PdNiSi<sub>2</sub>(001) surface (space group P2<sub>1</sub>), d<sub>slab</sub> = 9.3 Å by DFT (PBE) (remark: doubtful: it includes the strain energy of another functional's geometry) → surface energy per unit area 0.60 J m⁻²
KLiBi2O6 (space group R3), neutral Bi interstitial, 30-atom cell, from the pure elements by DFT (PBEsol) → E<sub>f</sub> -2.49 eV